DFT results

gas-phase dissociative electron attachment e⁻ + Cu(acac)(thf) → Cu(acac)⁻ + THF, acac: acetylacetonato, thf: tetrahydrofuran by ωB97M-V//ωB97X-D3(BJ) (remark: not checked against measurements) => thermodynamic energy threshold E_thr at 0 K 0.58 eV
α-cristobalite SiO2(101) with 4.9 single silanols per nm², reaction Ga-O-H* + SiMe3(NMe2) → Ga-O-SiMe3* + HNMe2 (next cycle's ligand exchange; following O-H* + GaMe3 → O-GaMe2* + CH4 and then O-GaMe2* + H2O → O-GaMe(OH)* + CH4 and then O-GaMe(OH)* + H2O → O-Ga(OH)2* + CH4; the grafted Ga is bonded to one O and one OH of the surface), 1.63 nm² cell by transition-state theory on RPBE//r2SCAN+rVV10 (remark: r2SCAN+rVV10 missed its lab check on barriers; a higher saddle may lie on the way; the barrier may be largely the molecule's release from another site; the starting surface has a lower form) => log_10 k(100 °C) for barrier crossing by the adsorbed reactant (k in s⁻¹) -5.1, log_10 k(200 °C) for barrier crossing by the adsorbed reactant (k in s⁻¹) -1.5, log_10 k(300 °C) for barrier crossing by the adsorbed reactant (k in s⁻¹) 0.8, log_10 k(400 °C) for barrier crossing by the adsorbed reactant (k in s⁻¹) 2.4
borosilicate glass with an atomic ratio B:Si = 4:15 (modeled as Si30B8O72), reaction Si-O + H2 → Si-H + H-O of one molecule with one Si-O bond, at one 1.63 Å bond picked for a low transition state and for a low product, with the attacked Si bonded to 4 O, and the leaving O to 1 B and 1 Si at an angle of 137° to the bond by transition-state theory on r2SCAN+rVV10 (remark: not checked against measurements; the glass is a bond-switching model; no tunnelling or back reaction) => log10(A/s⁻¹) at 25 °C (ZPE term included in A) 12.3, log₁₀ of the elementary-step rate constant in s⁻¹ once the molecule has reached the bond, at 400 °C -3.2, log10 of the number of reactions per bond per second at 400 °C when equilibrated with the gas at 1 bar -9.5, log10(A/s⁻¹) at 400 °C (ZPE term included in A) 12.0, log₁₀ of the elementary-step rate constant in s⁻¹ once the molecule has reached the bond, at 900 °C 3.1, log10 of the number of reactions per bond per second at 900 °C when equilibrated with the gas at 1 bar -2.6
SiHCl3 on clean Pt(111), intact molecule, surface coverage 0.94 nm^-2 by rev-vdW-DF2 (remark: the same calculation in r2SCAN+rVV10 missed its lab check; at best metastable, as a reacted form is lower in r2SCAN+rVV10) => energy of adsorption, negative when adsorption is favorable -0.52 eV
Al(CH3)3* dissociation to Al(CH3)2* and CH3* on Al–Co-terminated CoAl(110) with an adlayer of 14.3 Al atoms nm⁻², 0.91 nm² of surface per periodic cell by RPBE//rev-vdW-DF2 (remark: this method puts whole depositions too far uphill; an adsorbed state may be short-lived; it may split as it lands) => Δ_rE for separately adsorbed species -0.47 eV
the reaction O2* → 2 O* on Ir(111) precovered with 1.9 (Cp) per nm², 1.61 nm² cell by r2SCAN+rVV10//rev-vdW-DF2 (remark: the same calculation in rev-vdW-DF2 missed its lab check on clean surfaces' barriers; the layer has a lower arrangement that the search missed) => reverse activation barrier from the separately adsorbed products 2.65 eV
beta-gallium oxide, bromine on the oxygen site (BrO), charge +2, spin 1/2, on the O site with 3 Ga at a mean 1.91 Å, about C1 symmetry, nucleus: Ga with 5 O at 1.90 to 2.07 Å and 1 Br at 2.49 Å, 3.83 Å from the atom with the most spin by PBEsol on HSE06 geometries (remark: this charge is never the stable one; the isotropic part lacks core polarization) => gallium-69 contact hyperfine constant -8.04 MHz, axial hyperfine coupling constant b of ⁶⁹Ga (with A∥ = a + 2b) 0.24 MHz
SiH3CH3* → CH3* + SiH3* on Ta-precovered, Si-terminated TaSi2(10-12) (17.7 Ta/nm²), 1.53 nm² of surface per periodic cell by harmonic transition-state theory on RPBE//rev-vdW-DF2 (remark: the layer has a lower arrangement that the search missed; the barrier may be too high, as the path starts above the reactants' lowest state) => log10 of the fraction of gas-phase collisions with the surface that lead to reaction at 300 °C 0.0
subsurface interstitial O under the stepped Ru(10-15) surface, the most weakly bound atom of an adsorbed layer of 4.9 O atoms/nm² (5 per cell), with the others left on the surface, most stable site 2.15 to 4.3 Å deep by rev-vdW-DF2 => Δr_max of the host atoms (due to all O in the cell) 0.47 Å, elastic energy stored in the cell's host lattice by all its oxygen atoms 2.67 eV
second transition state in the aqueous cleavage of the Si-H bond of SiH(CH3)2-H (a cluster model of hydrogen-rich SiC or SiCO) by F⁻, 3 further explicit waters, etchant at 1 mol/L, associative path; at this point: Si-H breaks by B3LYP-D4/C-PCM => Si-H bond distance (bond to the leaving group) 2.533 Å, abs(ν_imag) 175 cm-1
insertion NiCl2(g) + SiCl2(g) → Ni(SiCl3)Cl(g) by PBE0-D3(BJ)//ωB97X-D3(BJ) (remark: the same calculation in ωB97M-V missed its lab check on activation energies; spin-contaminated) => enthalpy of activation at 298 K (singlet pathway, from separated reactants) -29.4 kJ mol⁻¹
non-defective Al–Sn bond near the interface of amorphous Al2O3 on the SnO(001) surface, 0.7 Å into the SnO from interface 1, total charge 0, reaction: Al-Sn + NH3 → Al-NH2 + H-Sn by RPBE (remark: one path at one site in one model; may include a change elsewhere in the stack; not checked against measurements) => E_TS − E_IS 3.25 eV, activation energy for the reverse reaction, E_a,r 1.57 eV, reaction energy ΔE_r (E_FS − E_IS) 1.68 eV
amorphous In-Zn oxide (In:Zn = 1:1), O atom (bonded to 3 In; to 4 In without the defect; 3.27 Å from the defect) at interstitial H (charge -1; as a hydroxyl; nearest metals Zn at 2.3 Å, Zn at 2.5 Å, In at 2.8 Å, Zn at 3.3 Å and In at 3.3 Å) by LAK on r2SCAN geometries (remark: such values missed their lab check; a learned potential made the glass; it may ionize in a larger cell; metals trap two of the electrons, and in HSE06 such forms are almost never as stable as charge +1) => ¹⁷O quadrupole coupling C_Q (eQV_zz/h) 4.15 MHz
the reaction Mo(C6H6)2* → Mo(C6H6)* + C6H6* on Si-terminated tetragonal MoSi2(112) precovered with 6.1 Cl per nm², 1.65 nm² cell by r2SCAN+rVV10//rev-vdW-DF2 (remark: the same calculation in rev-vdW-DF2 missed its lab check on clean surfaces' barriers; the barrier may be too high, as the path starts above the reactants' lowest state; the surface itself rearranges; the layer rearranges into a higher form than its reference, and a lower one may exist; the search may have missed a lower arrangement of the layer; may include a further rebuilding of the surface; only an estimate, as no saddle converged) => transition-state energy referenced to the vapour-phase reactant 0.89 eV
hydrolysis of SiF3–N(CH3)SiH3 (a cluster mimicking SiCN) at the Si–N bond promoted by H3PO4(aq), extra explicit waters: 3, etchant: 1 M, mechanism: associative by ωB97M-V/SMD//B3LYP-D4 (remark: this method missed its lab check) => Gibbs energy ΔG at 25 °C of the third intermediate (an adduct) referenced to infinitely separated reactants -43.9 kJ mol⁻¹, free energy of the fourth transition state (Si–O bond breaking with hydrogen transfer) with respect to the isolated reactants at 25 °C 4.4 kJ mol⁻¹, G(INT4, adduct) − G(separated reactants) at 25 °C -17.6 kJ mol⁻¹, product-complex free energy at 25 °C, referenced to the free reactants -35.7 kJ mol⁻¹
(Zn, Zr) co-doped layered hexagonal AlN with 16.7% Zn and 16.7% Zr on the cation sites, layers held flat, epitaxially strained to the (0001) plane of the wurtzite phase at +3% biaxial strain, single Al32Zn8Zr8N48 SQS by HSE06 on r2SCAN+rVV10 geometries (remark: not checked against measurements) => top of the valence band relative to that in the wurtzite film after aligning at the anion sites 0.72 eV, bottom of the conduction band relative to that in the wurtzite film after aligning at the anion sites -0.48 eV
amorphous multicomponent oxide with In, Ga and Zn cations in a mole ratio of 1:2:1, In atom (bonded to 5 O; 2.94 Å from the defect) at an O vacancy holding two H (charge +2; as one H on metal and a hydroxyl; the missing O was bonded to 1 In, 1 Ga and 1 Zn; nearest metals Zn at 1.9 Å, Ga at 2.1 Å, In at 2.9 Å, Ga at 3.3 Å and Ga at 3.3 Å) by DFT (r2SCAN) (remark: such values missed their lab check, which had only other elements; a learned potential made the glass) => quadrupole coupling constant C_Q of ¹¹⁵In 159 MHz, asymmetry η_Q of the quadrupole coupling tensor 0.82
diamond cubic Si (Fd-3m), Pt on Si's site next to interstitial Na, charge +1, atom: Si with 3 Si at 2.30 to 2.51 Å, 1 Pt at 2.39 Å and 1 Na at 2.58 Å, 2.4 Å from the defect by PBEsol ΔSCF on r2SCAN geometries (remark: such values missed their lab check; the ground state's spin is unsure; one k-point can split like atoms by about 0.3 eV; the frozen core may make Si's shifts 10 to 20% too large; less sure, as charge may have moved towards the hole) => Si 2p XPS chemical shift relative to the defect-free host 0.37 eV
amorphous InGaZnO4, O atom (bonded to 1 In, 1 Ga and 1 Zn; 2.80 Å from the defect) at an O vacancy with one H 4.0 Å away (charge -1; as H on metal; the missing O was bonded to 1 In, 1 Ga and 1 Zn; the metals nearest to the vacant site are Ga at 1.4 Å, In at 1.7 Å, Zn at 2.2 Å, Zn at 3.3 Å and In at 3.5 Å) by HSE06 on r2SCAN geometries (remark: such values missed their lab check; a learned potential made the glass; metals trap two of the electrons, and in HSE06 such forms are almost never as stable as charge +1) => ¹⁷O quadrupole coupling C_Q (eQV_zz/h) 5.09 MHz
the aqueous reaction NH2OH + GeH(GeH3)3 → Ge(GeH3)3(ONH2) + H2, undissociated molecules at 1 mol/L in pure water, no explicit solvent by LC-ωPBE-D3(BJ)/SMD//B3LYP-D4 (remark: checked against only a few measurements) => Δ_rG(25 °C) 19.5 kJ mol⁻¹
the aqueous cleavage of the In-O bond of In(OH)2(H2O)-OGa(OH)2(H2O) (a cluster model of an oxide of In, Ga, Zn or Sn, such as IGZO or ITO) by HF with H3O⁺, 3 further explicit waters, etchant at 1 mol/L, its parts already together, a path on which the metal first binds the new group by PBE0-D3(BJ)/SMD//B3LYP-D4 (remark: this method missed its lab check; the change with temperature is unreliable; the metal has fewer neighbors than in many solids, so may react far more easily than its film; the metal may hold too few waters; ωB97M-V's barriers on metals are below measured ones; forms with a further bridge, which can be much lower, were left out) => common logarithm of the transition-state theory (TST) rate per bond per second with 1 molar pre-associated etchant at 80 °C 5.6
carbon-doped GaAlAs2 (P-4m2) containing 6.8×10²⁰ cm⁻³ of substitutional C_Ga (6.25% of that sublattice), ordered alloy, neutral dopants in a periodic supercell, undoped r2SCAN lattice parameters, without SOC by TASK on r2SCAN geometries (remark: not checked against measurements) => conduction valley offset ΔE_Γ from the band edge (undoped host) 0.160 eV, energy of the conduction valley at 0.94 of the way from Γ to M relative to the band edge in the undoped host 0.352 eV
adsorbed SiH2Br2 on Si-terminated Mo5Si3(110) by r2SCAN+rVV10//rev-vdW-DF2 (remark: the same calculation in rev-vdW-DF2 missed its lab check) => E_ad (negative = bound) -1.59 eV, formation energy E_f with respect to gaseous HBr, SiH4 and H2 -3.19 eV
*MoI4 → *MoI3 + *I on Mo(110) predosed with hydrogen to 10.7 atoms nm⁻², 1.12 nm² of surface per periodic cell by harmonic transition-state theory on RPBE//rev-vdW-DF2 (remark: it may split as it lands; the barrier may be too high, as the path starts above the reactants' lowest state; may be too fast, as any rise to the separated fragments isn't counted) => log10 k_f(200 °C) in s⁻¹ 5.2, log10 k_f(300 °C) in s⁻¹ 6.4, log10 k_f(400 °C) in s⁻¹ 7.3